Simulation summary

At the PBEsol level, Si: the Si(001) surface with 1 Si and 4 H added, structure 3cf9a2 shows an energy from the start of -1.80 eV.